compound  symmetry  case  functional  result
Mg4B6O13  No. 217  (110) surface plane, outermost layer half a plane of B, subsurface 2 O  DFT (r2SCAN)  B surface-atom displacement along the outward normal, referenced to the slab center -0.44 angstrom
lithium niobate-type zinc metagermanate  -  (11-20) surface plane, outermost layer O, subsurface O and O  DFT (r2SCAN)  O surface-atom displacement along the outward normal, referenced to the slab center -0.08 angstrom
MgRu2O6  No. 136  (100) surface plane, outermost layer 2 O, subsurface O  DFT (r2SCAN)  O surface-atom displacement along the outward normal, referenced to the slab center 0.15 angstrom
Sr3Ir2C  No. 15  (101) surface plane, outermost layer Sr, subsurface Ir  DFT (r2SCAN)  Sr surface-atom displacement along the outward normal, referenced to the slab center -0.96 angstrom